Compound  Symmetry  Case  Functional  Result  experimental value
HfNb3C2P2  P3m1  -  r²SCAN  density ρ 8.073 g/cc; average nearest-neighbor distance 2.329 Å; length of lattice vector a 3.324 Å; c 11.68 Å; mean distance d_avg of the 3 nearest atoms from the Hf site 2.271 Å  -
tetragonal CdPd₅  P4/mmm, #123  -  r²SCAN  density ρ 11.45 g/cc; average nearest-neighbor distance 2.753 Å; length of lattice vector a 2.892 Å; c 11.17 Å; mean distance d_avg of the 12 nearest atoms from the Pd site 2.802 Å  -
In2Ge2ScGaS6  C2  -  r²SCAN  density ρ 4.309 g/cc; mean distance d_avg of the 6 nearest atoms from the S site 2.824 Å  -
cubic Na₃TeF  Pm3̄m, #221  -0.8% (001) biaxial strain  HSE  density ρ 3.519 g/cc; average nearest-neighbor distance 2.523 Å; minimum distance from Te to its nearest neighbors 3.287 Å; maximum first-shell Te–neighbour separation r_max 3.308 Å; relative change in the (001) interplanar spacing 0.452 %  -
HfTi3Zn2  P4mm  -  r²SCAN  density ρ 7.399 g/cc; average nearest-neighbor distance 2.768 Å; length of lattice vector a 3.095 Å; c 10.61 Å; d_avg (Zn site to first-shell neighbours) 2.908 Å  -
hexagonal Ga₂PdAgTi₂  P6̄m2, #187  -  r²SCAN  density ρ 7.938 g/cc; average nearest-neighbor distance 2.603 Å; length of lattice vector a 4.416 Å; c 5.568 Å; mean distance d_avg of the 11 nearest atoms from the Ag site 2.796 Å  -
cubic InPtZrLi  F4̄3m, #216  +2% (001) biaxial strain  r²SCAN  density ρ 9.652 g/cc; average nearest-neighbor distance 2.837 Å; minimum distance from In to its nearest neighbors 2.837 Å; maximum first-shell In–neighbour separation r_max 2.837 Å; relative change in the (001) interplanar spacing -2.066 %  -
trigonal YSr₂S₃  P3̄m1, #164  -  r²SCAN  density ρ 4.002 g/cc; average nearest-neighbor distance 2.889 Å; length of lattice vector a 4.103 Å; c 10.26 Å; mean distance d_avg of the 6 nearest atoms from the Sr site 2.974 Å  -
cubic SnGe₅N₈  F4̄3m, #216  -0.8% (001) biaxial strain  r²SCAN  density ρ 6.781 g/cc; average nearest-neighbor distance 1.953 Å; minimum distance from Sn to its nearest neighbors 2.012 Å; maximum first-shell Sn–neighbour separation r_max 2.012 Å; relative change in the (001) interplanar spacing 0.800 %  -
Nb3WO8  R3m  -  r2SCAN+D3(BJ)  density ρ 6.786 g/cc; average nearest-neighbor distance 2.030 Å; length of lattice vector a 5.851 Å; c 14.62 Å; mean Nb–neighbor distance (6 nearest neighbors) 2.072 Å; mean W–neighbor distance (6 nearest neighbors) 2.017 Å  -
orthorhombic Ag₂Cu₂ScMg  Imm2, #44  -  r²SCAN  density ρ 6.823 g/cc; average nearest-neighbor distance 2.700 Å; length of lattice vector a 5.087 Å; lattice constant b 5.413 Å; c 7.284 Å; mean Cu–neighbor distance (6 nearest neighbors) 2.582 Å  -
triclinic SnBa₄Ge₃O₁₂  P1, #1  -  r²SCAN  density ρ 5.140 g/cc; average nearest-neighbor distance 1.953 Å; length of lattice vector a 4.534 Å; lattice constant b 5.859 Å; c 13.11 Å; mean Ge–neighbor distance (4 nearest neighbors) 1.768 Å  -
cubic AlBi₃O  Pm3̄m, #221  -  r²SCAN  density ρ 9.241 g/cc; average nearest-neighbor distance 2.673 Å; length of lattice vector a 4.938 Å; mean distance d_avg of the 12 nearest atoms from the Al site 3.491 Å  -
CaTa2O6  C2/m  -  r²SCAN  density ρ 6.636 g/cc; average nearest-neighbor distance 1.928 Å; length of lattice vector a 10.00 Å; lattice constant b 3.823 Å; c 7.259 Å; ∠(a, c) of the conventional cell 116.1 °  -
triclinic AsPO₂F₂  P1, #1  -  rVV10  density ρ 3.121 g/cc; average nearest-neighbor distance 1.695 Å; mean P–neighbor distance (3 nearest neighbors) 1.637 Å  -
tetragonal Al₄Ga₂ZnLa  P4/mmm, #123  -  r²SCAN  density ρ 4.861 g/cc; average nearest-neighbor distance 2.654 Å; length of lattice vector a 4.433 Å; c 7.852 Å; mean distance d_avg of the 8 nearest atoms from the Zn site 2.593 Å  -
tetragonal Zn₃CaGe  I4mm, #107  -  GGA-PBEsol  density ρ 5.675 g/cc; average nearest-neighbor distance 2.603 Å; length of lattice vector a 4.089 Å; c 10.81 Å; d_avg (Zn site to first-shell neighbours) 2.773 Å  -
rhombohedral Lu₆TeO₁₂  R3̄, #148  -  GGA-PBEsol  density ρ 9.415 g/cc; average nearest-neighbor distance 2.071 Å; length of lattice vector a 9.585 Å; c 9.106 Å; mean distance d_avg of the 7 nearest atoms from the Lu site 2.292 Å  -
Ge2Te2SSe  Cm  -  rVV10  density ρ 4.459 g/cc; average nearest-neighbor distance 2.442 Å; length of lattice vector a 11.48 Å; lattice constant b 6.328 Å; c 6.158 Å; ∠(a, c) of the conventional cell 121.6 °  -
orthorhombic ZnSi  Pnma, #62  -  r²SCAN  density ρ 4.648 g/cc; average nearest-neighbor distance 2.417 Å; length of lattice vector a 7.553 Å; lattice constant b 3.586 Å; c 4.932 Å; mean distance d_avg of the 6 nearest atoms from the Zn site 2.728 Å  -
zinc-blende ZnSe  F-43m  +2% biaxial strain in the (110) plane  r²SCAN  density ρ 5.141 g/cc; average nearest-neighbor distance 2.465 Å; minimum distance from Se to its nearest neighbors 2.465 Å; maximum first-shell Se–neighbour separation r_max 2.484 Å; relative change in the (110) interplanar spacing -1.386 %  unstrained ZnSe (F-43m): density = 5.3 g/cm³ (polycrystal, hot-pressed)
Heusler TiCu2In  Fm-3m  -  r²SCAN  density ρ 8.083 g/cc; average nearest-neighbor distance 2.684 Å; length of lattice vector a 6.198 Å; mean distance d_avg of the 8 nearest atoms from the In site 2.684 Å  a = 6.222 Å (Cu2MnAl type)
cubic GaB₃N₄  P4̄3m, #215  -  HSE  density ρ 4.630 g/cc; average nearest-neighbor distance 1.644 Å; length of lattice vector a 3.842 Å; mean Ga–neighbor distance (4 nearest neighbors) 1.813 Å; mean B–neighbor distance (4 nearest neighbors) 1.620 Å  -
hexagonal AgYAs  P6̄m2, #187  -  r²SCAN  density ρ 6.999 g/cc; average nearest-neighbor distance 2.732 Å; length of lattice vector a 4.335 Å; c 3.961 Å; mean distance d_avg of the 3 nearest atoms from the Ag site 2.503 Å  -